Computed values

ordered YCd0.5Mg0.25Zn0.25AsO [I-42m, No. 121] by DFT-LDA => calculated band gap 1.05 eV
Au2Cu3Al2, (001) thin film, about 13 Å thick (on the ordered crystal's own axes), with Ga for the outermost Al by HSE => calculated band gap 0.00 eV
Cs2PdSb2 [Cmcm, No. 63], (010) surface plane, 7.5 Å film by LAK (remark: doubtful: it includes the strain energy of another functional's geometry) => surface formation energy 0.19 J/m²
Ta2Mo5 [R-3m], (0001) surface, 6.4 Å film by HSE (remark: doubtful) => density of electronic states g(E) within roughly 0.2 eV on either side of the Fermi level 0.639 states/eV per atom
Cu3In [I4/mmm, No. 139], (100) surface plane, 3.8 Å film by BEEF-vdW => density of electronic states g(E) within roughly 0.2 eV on either side of the Fermi level 0.454 states/eV per atom
ordered Sc8Se0.5S0.5 [P-62m, No. 189] by PET-MAD-S 1.6 (machine-learned potential) => C44 53.12 GPa, highest Gamma-point phonon wavenumber of the calculated cell 272.4 1/cm, ΔE_mix vs. P-62m Sc8Se and P-62m Sc8S 2.057 meV atom⁻¹, Poisson's ratio (Voigt–Reuss–Hill average) 0.212, polycrystalline longitudinal sound velocity 5.943 km s⁻¹, transverse sound velocity v_t of the polycrystalline aggregate 3.591 km s⁻¹
Ba4Ir3RhSb4F4 [I-42m, No. 121] by PET-MAD-S 1.6 (machine-learned potential) => volume 22.7 Å³ per atom
Ca6Pt5Au [Immm, No. 71] by HISS => density of electronic states g(E) within roughly 0.4 eV on either side of the Fermi level 0.182 states/eV per atom